α-cristobalite SiO2 (101) with silanol number αOH = 4.9 nm⁻² (single silanols), surface O atom (bonded to Si, and to Ru of the adsorbate; 0.2 Å below the adsorbate-free surface's top heavy atom) beside the adsorbed product of the step O-Ru(C5H5)* + H2 → O-RuH* + CpH (earlier: RuCp2 binds at O-H and loses Cp as CpH), coverage 0.61 per nm² by HSE06 ΔSCF on r²SCAN+rVV10 geometries (remark: its lab check passed, but had no case like this; the product may have lower forms) => core-level O 1s binding energy (from the vacuum level of the adsorbate-free surface, calibrated to one measured line) 535.73 eV, core-level O 1s binding-energy shift (relative to the substrate's own line) -2.23 eV